Computed values

DFT-HSE06 gives C6H12Br2N4NiO2 (P2_1/c) a calculated bandgap energy of 4.5 eV.
DFT-HSE06 gives CsYZnTe2Se (Cmcm) a calculated bandgap energy of 2.1 eV.
DFT-HSE06 predicts that Rb3HoTm2S6 (C2/m) (remark: 4f levels left out) has a calculated bandgap energy of 3.2 eV.
DFT-r2SCAN gives Nd4GaSbS9 (Aea2) (remark: 4f levels left out) a calculated bandgap energy of 2.5 eV.
DFT-HSE06 gives SrFe2OSe2 (Pmmn) a calculated bandgap energy of 2.5 eV.
DFT-HSE06 gives ZnMnCr4S8 (F-43m) a calculated bandgap energy of 1.9 eV.
DFT-HSE06 predicts that C5H12MnN2O9 (P-1) has a calculated bandgap energy of 3.7 eV.
DFT-HSE06 predicts that Sc2GeO5 (C2/c) has a calculated bandgap energy of 6.1 eV.
DFT-r2SCAN gives Pd5PtCu2 (Pbam) a calculated bandgap energy of 0.0 eV.
DFT-HSE06 predicts that Pr2NpO6 (Pnnm) (remark: 4f levels left out) has a calculated bandgap energy of 4.1 eV.
DFT-r2SCAN predicts that YPd2Ag (Fm-3m) has a calculated bandgap energy of 0.0 eV.
DFT-HSE06 predicts that CaZnSb2 (Pnma) has a calculated bandgap energy of 0.0 eV.
DFT-HSE06 predicts that Ag2OsBr6 (R-3) has a calculated bandgap energy of 1.2 eV.
DFT-r2SCAN predicts that RbGaP4O12 (C2/m) has a calculated bandgap energy of 5.7 eV.
DFT-HSE06 gives CrS2 (Fd-3m) a calculated bandgap energy of 0.0 eV.
DFT-HSE06 predicts that KF4 (P4/mbm) has a calculated bandgap energy of 4.0 eV.